Calculated properties

Task: estimate the PW6B95-D3(BJ)//ωB97X-D3(BJ) result for the gas-phase ligand exchange MoCl5 + Al(C2H5)3 → Mo(C2H5)Cl4 + Al(C2H5)2Cl (remark: not checked against measurements).
Answer: ΔH$_{r}$(T = 298 K) -116.2 kJ/mol